First-principles data

## orthorhombic GeSbSe [Pnna]
DFT-HSE06 results
calculated layer band gap: 2.49 eV

## LaCu2O4 [C2/c], (111) surface, ending in Cu over O, from the bulk band edges
DFT-r2SCAN results
ionization energy: 4.99 eV

## NaGdO2 [I41/amd], (001) surface, ending in O over NaGd
DFT-r2SCAN results
surface energy: 0.79 J/m2

## hexagonal DyRh3B2(10-10) [P6/mmm], terminated by B over 2 Rh
DFT-r2SCAN results
work function: 5.27 eV

## orthorhombic silver thiogallate(010), terminated by S over AgGa
DFT-r2SCAN results
outer atoms move out from slab middle (S): 0.36 Å

## monoclinic Mg3Al14O24 [Cm]
DFT-r2SCAN results
volume: 9.4 Å³/atom

## 15R-ZnS [R3m], Fe on Zn's site, site 3a at 0 0 0.27, in the growth that favours it most
r²SCAN with HSE06 band edges results
formation energy with Fermi level in mid gap: 0.26 eV

## rhombohedral calcium orthoborate (Ca3(BO3)2) [R-3c], H interstitial
r²SCAN with HSE06 band edges results
transition level above valence band (+1/-1): 3.61 eV
transition level below conduction band (+1/-1): 3.15 eV

## diamond-cubic carbon, interstitial Hf diffusion, 1+ charge state, unpaired electrons: 1
DFT-r2SCAN results
remark: In r2SCAN a form with the displaced host atom further from the guest, or the host further rearranged, lies up to 1.2 eV below the lowest compact form
migration barrier (in all three dimensions): 2.49 eV

## orthorhombic La6Si7Br3(010) [Pmmn], terminated by La over Br
DFT-r2SCAN results
work function: 2.42 eV

## monoclinic SRO (SrRuO3) [C2/m], (001)-oriented surface, terminated by Sr over O
DFT-r2SCAN results
surface energy: 0.98 J/m2

## tetragonal Ag2BeGeSe4 [I-4], Ge on the Be site, at the chemical potential limit most favorable to the defect
r²SCAN with HSE06 band edges results
remark: further charges may be stable
formation energy with Fermi level in mid gap: 0.86 eV

## tetragonal Mg2Co2AgZn5 [P4/mbm]
DFT-r2SCAN results
site moments (Mg): 0.00 μB

## 4H-silicon carbide, defect pair of a Sc-for-Si substitution and an Al-for-Si substitution
DFT-r2SCAN results
transition level above valence band (0/-1): 0.13 eV
transition level above valence band (-1/-2): 0.83 eV

## tetragonal V3As2 [P4/m], neutral vanadium vacancy, Wyckoff 2e, x = 0, y = 0.5, z = 0, vanadium-rich growth conditions
DFT-r2SCAN results
formation energy: 0.99 eV

## beta-gallium(III) oxide, defect pair of a Li-for-Ga substitution and a C-for-O substitution
DFT-HSE06 results
remark: C_O–Li_Ga(-1) has rearranged away from the named sites
transition level above valence band (+2/-1): 3.47 eV
transition level below conduction band (+2/-1): 0.71 eV

## zinc-blende boron nitride, interstitial Ag diffusion, neutral charge state, unpaired electrons: 1
RPA+ on r²SCAN's orbitals results
remark: The program warned of lost_moment; this method missed its lab check
migration barrier (in all three dimensions): 2.80 eV

## cubic MgCd3Te4 [P-43m], H interstitial, at the chemical potential limit most favorable to the defect
r²SCAN+rVV10 with HSE06 band edges results
formation energy with Fermi level in mid gap: 2.08 eV

## orthorhombic MgCd2O3(310) [Cmc21], terminated by O over MgCd2O2
DFT-r2SCAN results
filled surface states above valence top: 0.31 eV
tensile surface stress averaged over directions: -1.2 N/m

## Sr3Mg2Cu2As4 [P-3m1], Cu vacancy
DFT-HSE06 results
transition level above valence band (0/-1): 0.02 eV
transition level below conduction band (0/-1): 0.98 eV

## Zn2SeS [R3m], neutral S vacancy, S-rich
DFT-r2SCAN results
formation energy: 4.10 eV

## Ta0.75Nb2.25B2 [P4/mbm], disordered solid solution
DFT-r2SCAN results
volume: 12.7 Å³/atom

## monoclinic NiPtSi2 [P21/m], Bi at infinite dilution
DFT-r2SCAN results
remark: it replaces Si
heat of solution at saturation: 2.03 eV
change of volume: 13.8 Å³ per solute atom

## orthorhombic La3Ni3Zn [Cmcm], Ga at infinite dilution
DFT-r2SCAN results
remark: it replaces Zn; with a chemical potential of -0.55 eV for the replaced atom
heat of solution from its element: -1.20 eV